Computed values

CoPd, (0001) film, about 8 Å thick ({111} on the underlying cubic axes), with Ru for the outermost Pd by PBEsol+SOC -> work function 5.3 eV